Computed values

Q: What does vdW-DF2 give for the (110) surface of Pb5S3Se2 in I4/mmm (12.0 Å film)?
A: The calculated electronic band gap is 1.27 eV.

Task: estimate the HSE06 result for K3HSe2O8 in C2/m.
Answer: calculated electronic band gap 5.99 eV

Q: What does PBEsol give for GaAlCu2SeTe3 in Cm?
A: The calculated electronic band gap is 0.00 eV.

Task: estimate the PBEsol result for a (10-10)-oriented surface of Al3AgTa2 in P63/mmc (thickness t = 4.5 Å).
Answer: calculated electronic band gap 0.00 eV

Q: What does HISS+SOC give for the (11-20) surface of MgBeZnTe3 in P3m1 (4.2 Å film)?
A: The calculated electronic band gap is 3.23 eV.

Task: estimate the HSE06 result for BaSrMgAs2 in Cmc21.
Answer: calculated electronic band gap 1.57 eV

Q: What does HSE06 give for ZrNb2Mo2 in Cmcm?
A: The calculated electronic band gap is 0.00 eV.

Task: estimate the HSE06+D3 result for a 2D sheet of SnHf3Se8 in P2/m (layer count 2).
Answer: calculated electronic band gap 0.59 eV

Q: What does HSE06 give for the (11-20) surface of CsRbLa2O4 in P-6m2 (9.3 Å film)?
A: The calculated electronic band gap is 2.49 eV.

Q: What does HSE06+D3 give for Ga3InSe4 in Cm?
A: The calculated electronic band gap is 1.66 eV.

Task: estimate the HSE06 result for a (010)-oriented surface of AlIn2BSb4 in Cm (thickness t = 4.3 Å).
Answer: calculated electronic band gap 1.66 eV

Q: What does HSE06 give for AlIn4P2Sb3 in Imm2?
A: The calculated electronic band gap is 0.63 eV.

Q: What does PBEsol give for a (100)-oriented surface of Au5Hf in C2/m (thickness t = 4.4 Å)?
A: The calculated electronic band gap is 0.00 eV.

Task: estimate the HSE06 result for a (100)-oriented surface of CuIr2Nb in I4/mmm (thickness t = 5.9 Å).
Answer: calculated electronic band gap 0.00 eV

Task: estimate the WC result for a (110)-oriented surface of In4Ag in I4/mmm (thickness t = 4.6 Å).
Answer: calculated electronic band gap 0.00 eV

Task: estimate the HSE06 result for the (10-10) surface of MgZn5Se4Te2 in P31m (12.4 Å film).
Answer: calculated electronic band gap 2.84 eV